Task: estimate the DFT-PBEsol result for a neutral Al-on-As antisite (site 2 of 2) in GaAl2N2As (P1) (24-atom cell, from the pure elements).
Answer: E_form 2.50 eV